crystal & symmetry & case & theory & remark & result \\
\hline
RbAg₇Mg₁₆Al₈Te₃₂ & I-42m & - & HSEsol & - & computed SOC-corrected band gap 2.35 eV; calculated density 4.48 g/cm³; decomposition energy ΔEd (compound minus competing phases) 25 meV per atom \\
ErPSe4 & P-1 & - & HSE06 hybrid DFT & 4f levels left out & computed Eg (direct) 2.10 eV \\
La₂ZrO₅ & C2/c & - & r2SCAN meta-GGA & - & mean atomic volume 15 Å^3/atom \\
YMg₃V₄O₁₂ & P1 & - & r2SCAN meta-GGA & with most of the surface rearranged & elongation ratio of the Wulff shape 1.04; equilibrium crystal shape (ECS) flatness 1.04; Wulff area fraction of the main facet family 13 % \\
Sr2PbO4-type cadmium stannate & - & - & HSE06 hybrid DFT & - & computed Eg (direct) 2.09 eV \\
ilmenite-type MgSnO3 & R-3 & (11-20) surface & HSE06, as a correction to r²SCAN+rVV10 & - & HSE06 ionization potential 8.97 eV; electron affinity χ calculated with HSE06 4.41 eV \\
Ni7PtSi8 & P-1 & interstitial F & r2SCAN meta-GGA & with the framework broken & Eb of one added F atom 0.02 eV \\
HgPt₂S₃ & R-3m & - & r²SCAN+rVV10 & - & mean atomic volume 23 Å^3/atom \\
CuMn2O5 & C2/c & - & r²SCAN+U & - & formation energy per atom -1.5 eV per atom \\
Hf6OsMo11O48 & Cm & - & r²SCAN+rVV10 & - & bulk modulus K 36 GPa \\
ordered BeGeAs₁.₅P₀.₅ & C2 & - & r2SCAN meta-GGA & - & total magnetic moment per atom 0.0 μB/atom \\
Cu₇Al₃ & C2/m & (510)-oriented surface & the study of adsorption in BEEF-vdW (on RPBE's structures) & - & BEEF-vdW ensemble spread of the S* binding energy 0.18 eV \\
berlinite (aluminum phosphate) & P3₁21 & - & r²SCAN+rVV10 & - & total magnetic moment per atom 0.0 μB/atom \\
Ca₆Al₂O & C2/m & - & r²SCAN+rVV10 & the magnetic order is undecided & maximum local magnetic moment 0.03 μB; saturation magnetic polarisation Js 0.05 T; magnitude of the spin polarisation of the Fermi-level density of states 2 % \\
Y₅SnSe₅ & C2/m & (010)-oriented surface & r2SCAN meta-GGA & - & r2SCAN E_ads(NH₃, molecular) -1.09 eV \\
ZrZn₁₁ & I4₁/amd & (100)-oriented surface & RPBE & relaxed again to a volume 8% larger than its try's & ΔE_O (RPBE) -0.33 eV; *CO adsorption energy ΔE from RPBE -0.78 eV; difference in adsorption energy (O minus CO) calculated with the RPBE functional 0.45 eV \\